| Crystal | Symmetry | Functional | Electronic density of states near the Fermi level (within about 0.2 eV) [states/eV per atom] | Shear modulus (VRH average) [GPa] | Young's modulus (Voigt–Reuss–Hill average) [GPa] | c$_{11}$ [GPa] | c$_{12}$ [GPa] | c$_{13}$ [GPa] |
|---|---|---|---|---|---|---|---|---|
| Y2ZrO2 | I4/mmm | DFT (PBEsol) | 0.995 | 32.06 | 81.49 | 119.8 | 63.14 | 33.66 |